When Mo(NMe2)4 adsorbed on dried amorphous SiO2, with strained, exposed Si and 1.4 free OH per nm² (coverage 0.69 per nm², intact) is calculated with HSE06-D3//r²SCAN+rVV10 (remark: the same calculation in r2SCAN+rVV10 missed its lab check; not fully relaxed; one small patch, and a learned potential made the glass; the surface is metastable, as it has a lower form; at best metastable, as a reacted form is lower in r2SCAN+rVV10), the adsorption energy (negative if bound) is -2.20 eV.
When an Au interstitial in silicon (in the lowest form on its migration path) is calculated with DFT (PBEsol) (remark: the same calculation in r2SCAN missed its lab check), the relaxation volume (charge +1, Fermi level at the valence band top) is 17.9 Å³ and the relaxation volume (charge +1, Fermi level at the conduction band bottom) is 14.9 Å³.
We ran r²SCAN+rVV10 on anatase-type TiO2 containing 1 oxygen vacancy and 2 Ti-site Al for every 8 formula units (lowest arrangement found, (001) film at -2% biaxial strain, space group P1) (remark: not checked against measurements; the anatase cell is partly reconstructed; functionals give different forms of the anatase cell) and found that its share of O in the valence band edge is 0.95 and its share of Ti in the conduction band edge is 0.96.
When an Os-for-Si substitution in beta-silicon nitride (net spin 1 μB at charge -5 and 0 μB at charge -6) is calculated with HISS (remark: an unsure charge correction; this method missed its lab check), the transition level above valence band (-5/-6) is 6.07 eV and the transition level below conduction band (-5/-6) is 0.55 eV.
We ran r2SCAN meta-GGA on t-phase HfO2 (P42/nmc) doped with 3.12% Al (cation-site basis) and 1.56% F (anion-site basis) (stress-free, one quasi-random Hf31AlO63F cell) (remark: not checked against measurements; the tetragonal cell is distorted, and is tetragonal only on average) and found that its mean optical permittivity is 4.61.
We ran HISS on the interstitial O2 molecule in InGaZnO4 (amorphous) (at a site beside a void where it rests at charge 0 as a triplet O2 molecule, with O bonded to no metal, and O bonded to no metal) (remark: a learned potential made the glass; not checked against measurements, and a related check on crystals missed; one site in one model; includes a lasting rearrangement of the glass) and found that its effective correlation energy U is 0.06 eV.
When interstitial P in gallium(III) phosphide (in its lowest form at each charge) is calculated with HSE06 hybrid DFT (remark: not checked against measurements), the lowest principal value of the elastic dipole (positive if it expands the crystal) (charge +1, Fermi level at the valence band top) is 6.7 eV, the middle principal value of the elastic dipole (positive if it expands the crystal) (charge +1, Fermi level at the valence band top) is 10.2 eV and the highest principal value of the elastic dipole (positive if it expands the crystal) (charge +1, Fermi level at the valence band top) is 21.3 eV.
When the gas-phase dissociation Hf(SH)3⁻ (rearranged) → Hf(SH)2⁻ + SH is calculated with ωB97M-V//ωB97X-D3(BJ) (remark: not checked against measurements), the dissociation energy at 0 K is 6.20 eV.
We ran PBEsol on r²SCAN geometries on a Ti-for-Ni substitution in nickel monoaluminide (Pm-3m) (remark: not checked against measurements) and found that its solution energy (against bulk Ti and bulk Ni) is 1.94 eV.
We ran optB86b-vdW on r²SCAN geometries on Mo on Si's site in TaSi2 (P6222) (remark: not checked against measurements) and found that its solution energy (against bulk Mo and bulk Si) is 2.22 eV.
We ran DFT-LDA on polar orthorhombic (Pca21) HfO2 with Si on 6.25% of the cation sites ((001) film at -1% biaxial strain, one quasi-random Hf30Si2O64 cell, single domain, axis 1 the long one and 3 along the polarization as counted from fluorite) (remark: not checked against measurements) and found that its elastic constant C11 is 390 GPa, its elastic constant C22 is 406 GPa, its elastic constant C33 is 422 GPa, its elastic constant C23 is 153 GPa, its elastic constant C13 is 128 GPa and its elastic constant C12 is 164 GPa.
We ran r²SCAN+rVV10 on the reaction Ni(PMe3)* + PMe3(g) → Ni(PMe3)2* at a top Ni atom (originally bonded to 5 Cl) on NiCl2 (10-14) surface (1.44 nm² cell) (remark: not checked against measurements; another spin state is close in energy) and found that its reaction energy of the ligand's uptake is -0.36 eV.
We ran HSE06 on r²SCAN+rVV10 geometries on an antipolar o-HfO2 (210) film (Pbca, freestanding, 3 cation layers thick) (indexed on a 10.0 × 5.2 × 5.0 Å cell, bare) (remark: not checked against measurements; it may have no barrier to the lower form; only metastable; the k-mesh can miss a band edge) and found that its electron affinity (from the bulk band edge, face with the higher vacuum level) is 0.75 eV and its electron affinity (from the bulk band edge, face with the lower vacuum level) is 0.72 eV.
We ran r²SCAN-D4//ωB97X-D3(BJ) on the gas-phase dissociation CrOCl4 → CrOCl3 + Cl (remark: not checked against measurements) and found that its bond dissociation energy at 0 K is 0.77 eV.
We ran rev-vdW-DF2 on Al(NMe2)3 adsorbed on bare Co(0001) (coverage 0.68 per nm², intact) (remark: the same calculation in r2SCAN+rVV10 missed its lab check; counts from the monomer, though the vapour can be largely dimers) and found that its adsorption energy (negative if bound) is -2.30 eV.
When *CH2C(CH2)NCH → *CH2C(CH2)N + *CH on the Si-terminated (111) facet of CoSi2 is calculated with harmonic transition-state theory on r²SCAN+rVV10//rev-vdW-DF2 (remark: the same calculation in rev-vdW-DF2 missed its lab check on barriers), the log10 of the forward rate constant in s⁻¹ (200 °C) is 4.1, the log10 of the forward rate constant in s⁻¹ (300 °C) is 5.6, the log10 of the forward rate constant in s⁻¹ (400 °C) is 6.7 and the log10 of the backward rate constant in s⁻¹ (300 °C, per site at unit coverages) is 6.3.
We ran rev-vdW-DF2 on CH adsorbed on the Si-terminated (112) surface of tetragonal MoSi2 precovered with Si at 16.9 nm⁻² (1.24 nm² cell) (remark: the surface itself rearranges; the layer rearranges into a lower form than its reference; the layer has a lower arrangement that the search missed) and found that its shortest bond from adsorbate C to surface Si is 1.89 Å and its C-H bond length within the adsorbate is 1.10 Å.
We ran ωB97M-V/SMD//B3LYP-D4 on the Si–N bond-breaking reaction between H2F3⁻ and a cluster mimicking silicon nitride (Si(OH)3-NH2) under aqueous conditions (3 further explicit waters, etchant at 1 mol/L, associative path) (remark: this method missed its lab check; the change with temperature is unreliable; ωB97M-V's Si-N barriers are far below those from measured etch rates) and found that its Gibbs energy barrier at 80 °C (largest rise from the reactants or any minimum reached first) is 27.2 kJ/mol and its log10 of the Eyring rate per bond in s⁻¹ (80 °C, 1 mol/L of etchant) is 8.8.
We ran HISS on a-HfO2/a-InGa3Zn2O8 interface with a nearby oxygen vacancy (5.0 Å into the amorphous InGa3Zn2O8 from interface 2, at a site bonded to 2 Ga + 1 In, Fermi level at the VBM of amorphous InGa3Zn2O8, against O2 molecules) (remark: one site in one model; includes a wider rearrangement of the stack; not checked against measurements) and found that its formation energy (charge +1) is 1.64 eV.
We ran HSE06-D3//r²SCAN+rVV10 on H2O adsorbed on hydroxylated monoclinic ZrO2(-111), with 2.3 terminal OH, 2.3 bridging OH and 2.3 H2O per nm² (coverage 0.75 per nm², intact) (remark: not checked against measurements) and found that its adsorption energy (negative if bound) is -1.01 eV.
When Al adatom on free-standing monolayer GaS is calculated with HSE06 hybrid DFT (remark: not checked against measurements), the binding energy of the free neutral atom to the sheet (positive if bound) is 0.64 eV.
When vacancy-mediated migration of Cu in titanium silicocarbide (P63/mmc) (on Si's site, paired with a vacancy of Si) is calculated with RPBE on r²SCAN geometries (remark: the same calculation in r2SCAN missed its lab check), the activation energy of diffusion at a fixed vacancy concentration is 0.78 eV.
We ran HISS on near-interfacial V_O in model 2 of an amorphous SiO2/InGaZnO4 bilayer, both layers amorphous (5.4 Å into the amorphous SiO2 from interface 1, total charge 0, reaction: Si-Si + H2 → Si-H + H-Si) (remark: one path at one site in one model; may include a change elsewhere in the stack; not checked against measurements) and found that its forward barrier is 2.39 eV, its reverse barrier is 2.91 eV and its reaction energy (final less initial state) is -0.52 eV.
When Si–O bond cleavage by H3PO4 in the low-k organosilicate cluster model Si(CH3)2(OH)-OH in aqueous solution (3 further explicit waters, etchant at 1 mol/L, direct path with no adduct) is calculated with r²SCAN-D4/SMD//B3LYP-D4 (remark: this method missed its lab check), the Gibbs energy barrier at 25 °C (largest rise from the reactants or any minimum reached first) is 86.5 kJ/mol and the log10 of the Eyring rate per bond in s⁻¹ (25 °C, 1 mol/L of etchant) is -2.4.